compound	symmetry	system	functional	remark	result
Ru3Zn	#47	-	rev-vdW-DF2	-	near-Fermi-level density of states (DOS, window half-width ≈ 0.2 eV) 0.991 states/eV per atom; average band velocity magnitude at EF 3.929 10⁵ m/s
In4BSb5	#160	-	DFT (PBEsol)	-	formation energy per atom 0.2 eV atom⁻¹
Sn2Si3C4Ge	R3m	at 4.5 GPa	DFT (LDA)	-	V/N 14 Å3/atom
ZnSnSb2	#160	-	PET-MAD-S 1.6 (machine-learned potential)	-	V/N 31 Å3/atom
Al3B4N7	#160	pressure: 2.5 GPa	DFT (PBEsol)	-	softest optical mode frequency at q = 0 (negative if unstable) 109.4 cm⁻¹; orientation-averaged phonon thermal conductivity at 300 K 62.55 W/(m K); lattice thermal conductivity κ⊥ (normal to c) at 300 K 68.33 W/(m K); lattice thermal conductivity parallel to c (300 K) 51.00 W/(m K); mean κ_lat of the monoisotopic crystal at T = 300 K 64.39 W/(m K)
ScPdGa	Cmcm	-	DFT (r2SCAN)	-	near-Fermi-level density of states (DOS, window half-width ≈ 0.2 eV) 0.407 states/eV per atom; orientationally averaged unscreened plasma frequency 3.731 eV; orientation-averaged ρλ product 19.48 10⁻¹⁶ Ω m²
SrPbC4N4S4	#5	-	DFT (r2SCAN)	-	softest optical mode frequency at q = 0 (negative if unstable) 36.65 cm⁻¹
Mg3HfZr5N3	#8	-	PET-OMAD-S (machine-learned potential)	-	V/N 17 Å3/atom
Ca2In3GaTe8	#6	-	HLE17	-	electron band mass 0.33 m_e
Pd2CuSn4	#166	-	DFT (r2SCAN)	-	a-axis length 4.304 Å; length of lattice vector c 27.22 Å; ρ_calc 8.573 g/cc; nearest-neighbor distance averaged over all atoms 2.674 Å; shortest bond length from Pd to its first coordination sphere 2.594 Å; longest Pd–neighbour distance in the first coordination sphere 2.859 Å
Ti2Ru3PtAl2	I-4m2	-	hybrid DFT (HSE06)	-	formation energy per atom -1.1 eV atom⁻¹
Ag2Al2STe3	C2	at 1.5 GPa	hybrid DFT (HSE06)	-	softest optical mode frequency at q = 0 (negative if unstable) 30.04 cm⁻¹
BaHfSiO5	#15	-	DFT (PBEsol)	-	V/N 14 Å3/atom
KHgInBr6	#149	-	DFT (r2SCAN)	-	electron band mass 0.47 m_e
K2ThCu2S4	#12	pressure: 3 GPa	r²SCAN+D3(BJ)	-	V/N 21 Å3/atom
Ca3CdF4Cl4	#6	-	rVV10	doubtful	hole effective mass mh* harmonically averaged over directions 2.124 m_e